Computed values

amorphous In-Ga-Zn-O (In:Ga:Zn = 4:2:3), O atom (neighbours Zn at 1.96 Å (which has 4 O), Ga at 2.02 Å (3 O), Zn at 2.06 Å (4 O), In at 2.09 Å (6 O); 3.17 Å from the defect) at an O vacancy holding one H (charge -1; as H on metal; the missing O was bonded to 1 In, 1 Ga and 1 Zn; nearest metals Ga at 1.4 Å, In at 1.8 Å, Zn at 2.2 Å, In at 3.2 Å and Zn at 3.3 Å) by r²SCAN (remark: not checked against measurements; a learned potential made the glass; it may ionize in a larger cell; metals trap two of the electrons, and in HSE06 such forms are almost never as stable as charge +1; without the cell's charged background, about 0.2 eV higher per unit of positive charge; with the core hole its sign may differ) → initial-state O 1s core-level shift (CLS) from the mean O binding energy in the defect-free film 0.00 eV, initial-state ΔBE(O 1s) vs. the same atom without the defect -0.47 eV
gaseous SiCl3(acac)⁻, doublet, anion of: (acetylacetonato)trichlorosilane by ωB97X-D3(BJ) → ZPE 3.205 eV
a-SiO2 (4.1 OH/nm²), etch step (*O)SiF3 + SF4(g) → *OSF3 + SiF4(g) (SF4 breaking the last Si-O back bond; once the site has reacted with 2 HF), at the Si that starts bonded to F at 1.56, F at 1.57, F at 1.57 and O at 1.60 Å, whose 1.60 Å bond breaks, 1.45 nm² cell by r2SCAN+rVV10 (remark: this method missed its lab check on barriers; a better way to the gas may need less; one patch of a glass that a learned potential made; one site of one small amorphous model; the surface is metastable, as it has a lower form) → overall barrier height (greatest energy of any state above any preceding one, desorption steps included) 0.80 eV
gaseous Mo(CO)2(CNMe), name: dicarbonyl(methyl isocyanide)molybdenum by binary-encounter-Bethe (BEB) theory on Hartree-Fock orbitals with an ωB97M-V threshold (remark: not checked against measurements; Hartree-Fock's electronic state may differ from DFT's) → total ionisation cross section σ_ion for 50 eV electrons 17.4 Å², total ionisation cross section σ_ion for 70 eV electrons 18.5 Å², total ionisation cross section σ_ion for 100 eV electrons 18.2 Å², total ionisation cross section σ_ion for 200 eV electrons 14.8 Å², total ionisation cross section σ_ion for 500 eV electrons 8.87 Å², total ionisation cross section σ_ion for 1000 eV electrons 5.43 Å²
bare Mo(110) against SiOCH (modelled by methylated amorphous SiO2 with 2.8 Si-CH3 and 1.4 OH per nm²), initial uptake of bis(tert-butylimido)bis(dimethylamido)molybdenum with no inhibitor, precursor at 10 Pa by transition-state theory on rev-vdW-DF2//r2SCAN+rVV10 (no better than guessing on published processes) (remark: this method missed its lab check on sticking probabilities; first steps on ideal surfaces, not a film's selectivity; one patch of a glass that a learned potential made; the slab may have a lower form; this approach missed its lab check on selectivity; uptake on Mo(110) may be too high) → log10[uptake rate on Mo(110) / uptake rate on SiOCH] at 150 °C 0.0, log10[uptake rate on Mo(110) / uptake rate on SiOCH] at 250 °C 0.7, log10[uptake rate on Mo(110) / uptake rate on SiOCH] at 350 °C 1.7
gas-phase reaction SnMe3(iBu) → SnHMe3 + Me2C=CH2 by PBE0-D3(BJ) → absolute wavenumber of the transition state's imaginary normal mode 813 1/cm, breaking C-H bond length in the transition state 1.806 angstrom, breaking Sn-C bond length in the transition state 2.447 angstrom, Sn-H distance of the forming bond at the TS 1.946 angstrom
SrTiO3 (perovskite, 4 f.u. cell, 1 La in place of Sr, 1 Al in place of Ti), lowest arrangement found, (001) film clamped to the lattice of LaNiO3, space group P2 by r2SCAN+rVV10 (remark: not checked against measurements; for one orientation of the dopants) → effective coordination number (ECoN) of La 10.8, Δr_max(La) from the ideal site 0.09 angstrom, mean Ti–X distance (X = bonded atom) 1.941 angstrom, shortest Ti bond length 1.923 angstrom, effective coordination number (ECoN) of Ti 6, Δr_max(Ti) from the ideal site 0.03 angstrom
zinc-blende GaAs (F-43m), B on Ga's site next to O on As's site, charge +1, atom: O with 1 B at 1.32 Å and 1 Ga at 1.99 Å, part of the defect by r²SCAN → ground-state Bader charge of O -1.49 e
fluorinated α-Al2O3(0001) with 10.2 F/nm², reaction Al(hfac)2* + F* + Hhfac(g) → Al(hfac)3* + HF(g) at a top Al atom (originally bonded to 3 F and 3 O), in a rebuilt form of the surface, 1.37 nm² cell by r2SCAN+rVV10 (remark: not checked against measurements; a state may be metastable; crowded by its periodic images; the starting site has a lower form; the surface has many rebuilt forms, and lower ones may exist) → ΔE of ligand uptake 0.69 eV
amorphous In-Ga-Zn-O (In:Ga:Zn = 4:1:1), O atom (bonded to 2 In and 1 Ga at 1.88 to 2.13 Å), defect-free, quenched sample 1 by HSE06 on r2SCAN geometries (remark: such values missed their lab check; a learned potential made the glass) → NQCC C_Q for ¹⁷O 4.81 MHz
H/Ru(0001) (1 ML, fcc hollow), N atom (in C10H31N5Ta, which has no bond to the surface; bonded to 2 C and Ta; N-C 1.45 Å, N-Ta 1.99 Å; one of 3 alike) of reacted Ta(NMe2)5 (turned into C10H31N5Ta (with H from the slab, with no bond to the surface)), coverage 0.99 per nm² by r2SCAN+rVV10 (remark: other products may be lower) → vertical distance above the highest heavy atom of the adsorbate-free surface 6.6 angstrom
Mo, point defect Mg_Mo by GGA-PBEsol (remark: this method missed its lab check) → triply degenerate eigenvalue of the elastic dipole tensor (> 0 for dilatation of the crystal) 1.2 eV
a-TiO2 (4.1 OH/nm²), reaction [C6H6N]* + MoO2Cl2 → Cl* + [C6H6N]MoO2Cl at a full inhibitor layer of aniline (bound by aniline + OH* → C6H6N* + H2O; 2.7 per nm²), 1.46 nm² cell, gas at 10 Pa by transition-state theory on r2SCAN+rVV10 (remark: not checked against measurements; an unconfirmed saddle; one patch of a glass that a learned potential made; with estimated vibrations) → log10 of the pre-exponential factor for the reaction from the adsorbed state in s⁻¹ at 400 °C 13.2, decadic logarithm of the rate coefficient in s⁻¹ for reaction out of the adsorbed state at 400 °C 6.4
rutile SnO2 (P42/mnm), Mg on Sn's site, charge -2, no free-carrier scattering, 1e20 defects/cm³, averaged over directions by PBEsol (partly with r2SCAN force constants) + T-matrix and Boltzmann transport (remark: the same calculation in r2SCAN missed its lab check on dopants that give free carriers; the defect's scattering is probably a little low) → κL (300 K, defect IFC perturbation only) 30.9 W m-1 K-1
otherwise H-passivated Si(110) surface, reaction Si3H8(g) → Si2H5* + SiH3* (dissociative adsorption) at two bonded surface atoms (bare Si and bare Si), 1.25 nm² cell by HSE06-D3(BJ)//r2SCAN+rVV10 (remark: not checked against measurements) → pre-reaction adsorption energy, negative when bound -0.84 eV, product energy referenced to the separated reactants -2.81 eV
bare (0001)-oriented cobalt surface, ordered monolayer of the sulfonic acid C4H10O3S (R-SO3H → RSO3* + ½ H2, R = butyl), 3.81 molecules per nm², 1 per cell by BEEF-vdW on rev-vdW-DF2 geometries (remark: not checked against measurements; uncertain by about 0.2 μB) → change in the ferromagnetic slab's spin magnetic moment on monolayer formation 0.1 μB per molecule
Ni(C2H5)Cl* + H* → NiCl* + C2H6* on Ni(111) by harmonic transition-state theory on RPBE//rev-vdW-DF2 (remark: the saddle is only one stage's, and another may be higher; DFT didn't follow the whole path) → 200 °C forward rate constant per site at unit coverages, log10(k/s⁻¹) 9.9, 300 °C forward rate constant per site at unit coverages, log10(k/s⁻¹) 10.5, 400 °C forward rate constant per site at unit coverages, log10(k/s⁻¹) 11.0, log10 of the reverse rate coefficient in s⁻¹ per surface site at 300 °C, for unit coverages of the reacting species 8.2
bare (111)-oriented copper surface, ordered monolayer of the phosphonic acid C4H11O3P (R-PO(OH)2 → RPO3* + H2, R = butyl), 3.64 molecules per nm², 1 per cell by rev-vdW-DF2 → gauche defect count of the molecular tails 0 per cell, mean number of adsorbate–substrate bonds 5 per molecule, mean bond length between adsorbate O and surface Cu 2.09 angstrom
gaseous Si(CF3)4⁻, doublet, anion of: tetrakis(trifluoromethyl)silane by ωB97X-D3(BJ) → ZPE 1.531 eV
W (Im-3m), Sb on W's site by GGA-PBEsol (remark: this method missed its lab check) → triply degenerate eigenvalue of the elastic dipole tensor (> 0 for dilatation of the crystal) 6.8 eV
gas-phase dissociative electron attachment e⁻ + TaCl2(OEt) → TaCl(OEt)⁻ + Cl by PBE0-D3(BJ)//ωB97X-D3(BJ) (remark: not checked against measurements; a ground state's spin is unsure) → thermodynamic threshold energy at 0 K 3.95 eV
the aqueous cleavage of the Si-O bond of SiF2-O in the ring SiF2O(SiH2O)2 (a cluster model of strained SiO2) by HF2⁻, 3 further explicit waters, etchant at 1 mol/L, associative path by LC-ωPBE-D3(BJ)/SMD//B3LYP-D4 (remark: this method missed its lab check) → Int3 adduct free energy vs. free reactants (25 °C) 11.3 kJ/mol, ΔG(TS4) vs. separated reactants (Si-O breaks, H transfer, 25 °C) 18.1 kJ/mol, G(product complex) − G(separated reactants) at 25 °C -25.7 kJ/mol
gas-phase reaction HfEt(NMe2)3 → HfH(NMe2)3 + C2H4 by ωB97M(2)//PBE0-D3(BJ) (remark: not checked against measurements) → Δ‡H at 298 K (one step) 147.1 kJ/mol
gas-phase reaction HN(CH3)2 + SiCl(OSiH3)3 → HCl + Si(OSiH3)3(N(CH3)2), second reactant: a molecular model of a chloride; surface modeled: silica by ωB97X-D3(BJ) → molar reaction entropy ΔrS at T = 298 K and p = 1 bar -35.3 J/(mol K), zero-point energy difference (products minus reactants) -11.2 kJ/mol